Formula	Space group	System	Method	Result
SiGe$_{11}$	C222	-	SevenNet-0 (machine-learned potential)	G$_{Hill}$ 15.60 GPa; Hill-averaged Young's modulus 42.22 GPa; ν (Hill average) 0.354; empirically predicted hardness H$_V$ 2.355 GPa; longitudinal sound speed in the polycrystalline material 3.749 km s⁻¹; polycrystalline shear wave velocity 1.784 km s⁻¹
lanthanum palladium indium silicide LaPdIn$_2$Si	I4mm	+3.6% shear strain between [001] and [100]	r2SCAN	near-Fermi-level density of states (DOS, window half-width ≈ 0.2 eV) 0.284 states/eV per atom; elastic strain energy 3.979 meV atom⁻¹; stress in shear 1.576 GPa
Mg4ZnHgAs4	P3m1	-3% uniaxial strain along [0001]	HSEsol	calculated band gap 0.58 eV
YGa5AlN7	R3m	-	r2SCAN	hole effective mass m$_h$* harmonically averaged over directions 1.113 m₀